Calculated properties

[PBEsol] BAs, neutral As vacancy in a sheet, 32-atom cell: electron affinity = 4.81 eV